a substitutional carbon defect (C_Si) near the SiO2-on-SiC interface (4H polytype, (1-100) plane) (0.3 Å into the 4H-SiC from interface 2, at a site bonded to 3 C + 1 O) was studied in r²SCAN (remark: one site in one model; a metastable level in HSE06; includes a wider rearrangement of the stack; the same calculation in HSE06 missed its lab check), where its +2/+1 trap level above the valence band edge of 4H-SiC equals 0.56 eV.
Within HSE06, the Si vacancy near the interface of an Al2O3 layer on 4H-SiC(0001) (5.9 Å into the 4H-SiC from interface 1, the Si face, (0001), of 4H-SiC against Al2O3, at a site bonded to 4 C) (remark: one site in one model; the defect moves or rebonds away from this site; this method missed its lab check) is found to have a +2/+1 trap level above the valence band edge of 4H-SiC of 1.37 eV, an ε(+2/+1) relative to the conduction band minimum of 4H-SiC, measured downward of 1.77 eV, a (+2/+1) charge transition level above the VBM of amorphous Al2O3 of 2.86 eV, an Ec − E(+2/+1), amorphous Al2O3 of 2.58 eV, a +1/0 trap level above the valence band edge of 4H-SiC of 2.04 eV and an ε(+1/0) relative to the conduction band minimum of 4H-SiC, measured downward of 1.10 eV.